{"formula": "ZnTe", "sg": "F-43m", "case": "In on Zn's site, charge +1, no free-carrier scattering, 1e20 defects/cm³", "xc": "r2SCAN + T-matrix and Boltzmann transport", "remark": "this method missed its lab check on dopants that give free carriers; the defect's scattering is probably a little low; the change in the bonds probably reaches beyond the atoms calculated", "lattice thermal conductivity at 300 K (with only the defect's force-constant change) [W/(m K)]": 17.1}
{"formula": "β-Si3N4", "case": "hydrogen replacing nitrogen, 2c (on the threefold axis) N site, charge -2, H relaxed off the site, like an interstitial beside a vacancy, no free-carrier scattering, 1e20 defects/cm³, averaged over directions", "xc": "r2SCAN + T-matrix and Boltzmann transport", "remark": "this method missed its lab check on dopants that give free carriers; the defect's scattering is probably a little low; this method makes the pure crystal's conductivity far too high", "lattice thermal conductivity at 300 K (with only the defect's force-constant change) [W/(m K)]": 84.8}
{"formula": "rock-salt MgO", "case": "interstitial zinc, neutral", "xc": "HSE06 (partly with r2SCAN force constants) + T-matrix and Boltzmann transport", "remark": "the same calculation in r2SCAN missed its lab check", "lattice thermal conductivity at 300 K (1e17 defects/cm³) [W/(m K)]": 54.8, "lattice thermal conductivity at 300 K (1e18 defects/cm³) [W/(m K)]": 54.1, "lattice thermal conductivity at 300 K (1e19 defects/cm³) [W/(m K)]": 48.9, "lattice thermal conductivity at 300 K (1e20 defects/cm³) [W/(m K)]": 30.0, "lattice thermal conductivity at 300 K (1e21 defects/cm³) [W/(m K)]": 10.7}
{"formula": "wurtzite GaN", "case": "silicon replacing nitrogen, neutral, 1 unpaired electron, averaged over directions", "xc": "PBEsol (partly with r2SCAN force constants) + T-matrix and Boltzmann transport", "remark": "the same calculation in r2SCAN missed its lab check; leaves out scattering by the defect's spin or reorientation; the change in the bonds probably reaches beyond the atoms calculated; from a small supercell, whose images affect the defect strongly", "lattice thermal conductivity at 300 K (1e17 defects/cm³) [W/(m K)]": 224, "lattice thermal conductivity at 300 K (1e18 defects/cm³) [W/(m K)]": 216, "lattice thermal conductivity at 300 K (1e19 defects/cm³) [W/(m K)]": 169, "lattice thermal conductivity at 300 K (1e20 defects/cm³) [W/(m K)]": 75.9}
{"formula": "cubic ZnSe", "case": "interstitial hydrogen, charge +1, no free-carrier scattering, 1e20 defects/cm³", "xc": "PBEsol (partly with r2SCAN force constants) + T-matrix and Boltzmann transport", "remark": "the same calculation in r2SCAN missed its lab check on dopants that give free carriers; the defect's scattering is probably a little low; rough, as an atom is too loosely held to be harmonic", "lattice thermal conductivity at 300 K (with only the defect's force-constant change, as if it had no mass) [W/(m K)]": 9.88}
{"formula": "m-ZrO2", "case": "carbon replacing oxygen, threefold O site, charge -2, no free-carrier scattering, 1e20 defects/cm³, axes a < b < c", "xc": "r2SCAN + T-matrix and Boltzmann transport", "remark": "this method missed its lab check on dopants that give free carriers; the defect's scattering is probably a little low; the host's anharmonic force constants fit less well than usual", "lattice thermal conductivity at 300 K (along a) [W/(m K)]": 9.38, "lattice thermal conductivity at 300 K (along b) [W/(m K)]": 10.9, "lattice thermal conductivity at 300 K (perpendicular to a and b) [W/(m K)]": 8.27}
{"formula": "4H-SiC", "sg": "P63mc", "case": "interstitial chromium, 4H polytype, charge +1, 1 unpaired electron, no free-carrier scattering, 1e20 defects/cm³, averaged over directions", "xc": "r2SCAN + T-matrix and Boltzmann transport", "remark": "this method missed its lab check on dopants that give free carriers; the defect's scattering is probably a little low; leaves out scattering by the defect's spin or reorientation", "lattice thermal conductivity at 300 K (free paths limited by boundaries to 20 nm) [W/(m K)]": 24.0, "lattice thermal conductivity at 300 K (free paths limited by boundaries to 100 nm) [W/(m K)]": 52.5, "lattice thermal conductivity at 300 K (free paths limited by boundaries to 1000 nm) [W/(m K)]": 107}
{"formula": "wurtzite AlN", "case": "cobalt replacing aluminum, charge +2, no free-carrier scattering, 1e20 defects/cm³", "xc": "PBEsol (partly with r2SCAN force constants) + T-matrix and Boltzmann transport", "remark": "the same calculation in r2SCAN missed its lab check on dopants that give free carriers; the defect's scattering is probably a little low; from a small supercell, whose images affect the defect strongly", "lattice thermal conductivity at 300 K (perpendicular to c) [W/(m K)]": 162, "lattice thermal conductivity at 300 K (along c) [W/(m K)]": 152}
{"formula": "cubic C", "sg": "Fd-3m", "case": "iron on a lattice site, charge +1, 1 unpaired electron, no free-carrier scattering", "xc": "r2SCAN + T-matrix and Boltzmann transport", "remark": "this method missed its lab check on dopants that give free carriers; leaves out scattering by the defect's spin or reorientation", "lattice thermal conductivity at 300 K (1e17 defects/cm³) [W/(m K)]": 2320, "lattice thermal conductivity at 300 K (1e18 defects/cm³) [W/(m K)]": 2180, "lattice thermal conductivity at 300 K (1e19 defects/cm³) [W/(m K)]": 1570, "lattice thermal conductivity at 300 K (1e20 defects/cm³) [W/(m K)]": 608, "lattice thermal conductivity at 300 K (1e21 defects/cm³) [W/(m K)]": 180}
{"formula": "zinc-blende AlP", "sg": "F-43m", "case": "La on Al's site, neutral", "xc": "HSE06 (partly with r2SCAN force constants) + T-matrix and Boltzmann transport", "remark": "the same calculation in r2SCAN missed its lab check; from a small supercell, whose images affect the defect strongly", "lattice thermal conductivity at 300 K (1e17 defects/cm³) [W/(m K)]": 104, "lattice thermal conductivity at 300 K (1e18 defects/cm³) [W/(m K)]": 100, "lattice thermal conductivity at 300 K (1e19 defects/cm³) [W/(m K)]": 81.2, "lattice thermal conductivity at 300 K (1e20 defects/cm³) [W/(m K)]": 38.1, "lattice thermal conductivity at 300 K (1e21 defects/cm³) [W/(m K)]": 10.2}
{"formula": "rhombohedral ZnInGaO4", "sg": "R3m", "case": "lead replacing gallium, ordered model, charge +1, no free-carrier scattering, averaged over directions", "xc": "PBEsol (partly with r2SCAN force constants) + T-matrix and Boltzmann transport", "remark": "the same calculation in r2SCAN missed its lab check on dopants that give free carriers; the defect's scattering is probably a little low; the real, disordered material conducts heat much less well", "lattice thermal conductivity at 300 K (1e17 defects/cm³) [W/(m K)]": 22.7, "lattice thermal conductivity at 300 K (1e18 defects/cm³) [W/(m K)]": 22.6, "lattice thermal conductivity at 300 K (1e19 defects/cm³) [W/(m K)]": 21.7, "lattice thermal conductivity at 300 K (1e20 defects/cm³) [W/(m K)]": 17.3, "lattice thermal conductivity at 300 K (1e21 defects/cm³) [W/(m K)]": 9.49}
{"formula": "bixbyite In2O3", "case": "lithium replacing indium, C2-symmetric In site, charge +1, 1 unpaired electron, no free-carrier scattering, 1e20 defects/cm³", "xc": "r2SCAN + T-matrix and Boltzmann transport", "remark": "this method missed its lab check on dopants that give free carriers; the defect's scattering is probably a little low; leaves out scattering by the defect's spin or reorientation; rough, as an atom is too loosely held to be harmonic", "lattice thermal conductivity at 300 K (with only the defect's force-constant change) [W/(m K)]": 8.95}
{"formula": "zinc-blende BP", "case": "interstitial nitrogen, charge -1, no free-carrier scattering, 1e20 defects/cm³", "xc": "r2SCAN + T-matrix and Boltzmann transport", "remark": "this method missed its lab check on dopants that give free carriers; may not be converged in the phonon mesh; rough, as an atom is too loosely held to be harmonic", "lattice thermal conductivity at 300 K (free paths limited by boundaries to 20 nm) [W/(m K)]": 28.3, "lattice thermal conductivity at 300 K (free paths limited by boundaries to 100 nm) [W/(m K)]": 68.1, "lattice thermal conductivity at 300 K (free paths limited by boundaries to 1000 nm) [W/(m K)]": 140}
{"formula": "alpha-Al2O3", "sg": "R-3c", "case": "arsenic replacing oxygen, neutral, 1 unpaired electron, 1e20 defects/cm³, averaged over directions", "xc": "PBEsol (partly with r2SCAN force constants) + T-matrix and Boltzmann transport", "remark": "the same calculation in r2SCAN missed its lab check; leaves out scattering by the defect's spin or reorientation", "lattice thermal conductivity at 300 K (with only the defect's mass change) [W/(m K)]": 30.5, "lattice thermal conductivity at 300 K (with only the defect's force-constant change) [W/(m K)]": 25.8}
{"formula": "cubic AlSb", "sg": "F-43m", "case": "lanthanum replacing aluminum, neutral, La relaxed off the site, like an interstitial beside a vacancy", "xc": "PBEsol (partly with r2SCAN force constants) + T-matrix and Boltzmann transport", "remark": "the same calculation in r2SCAN missed its lab check", "lattice thermal conductivity at 300 K (1e17 defects/cm³) [W/(m K)]": 40.3, "lattice thermal conductivity at 300 K (1e18 defects/cm³) [W/(m K)]": 37.4, "lattice thermal conductivity at 300 K (1e19 defects/cm³) [W/(m K)]": 26.9, "lattice thermal conductivity at 300 K (1e20 defects/cm³) [W/(m K)]": 12.1, "lattice thermal conductivity at 300 K (1e21 defects/cm³) [W/(m K)]": 4.32}
{"formula": "zinc-blende InP", "sg": "F-43m", "case": "chlorine replacing phosphorus, neutral, Cl relaxed off the site, like an interstitial beside a vacancy", "xc": "HSE06 (partly with r2SCAN force constants) + T-matrix and Boltzmann transport", "remark": "the same calculation in r2SCAN missed its lab check; rough, as it's largely extrapolated to long waves; rough, as an atom is too loosely held to be harmonic", "lattice thermal conductivity at 300 K (1e21 defects/cm³) [W/(m K)]": 4.79}